P at the [11̄0]-tilt Σ3 (112) coherent twin boundary in body-centered cubic Mo, replacing Mo, 1.37 solute atoms per nm²
functional: r2SCAN + Landauer transport
remark: this method missed its lab check on pure metals' clean boundaries; may not be converged
change in specific resistance relative to the clean grain boundary: 0.093 fΩ m²
areal resistance: 0.753 fΩ m²
electron reflection coefficient R (mean): 47.5 %
area-normalised Landauer conductance, G/A: 0.6303 ×10¹⁵ S/m²